crystal & symmetry & functional & atomic volume [Å^3/atom] \\
\hline
Rb$_{2}$YbCl$_{4}$ & I4/mmm & DFT-r2SCAN & 33.5 \\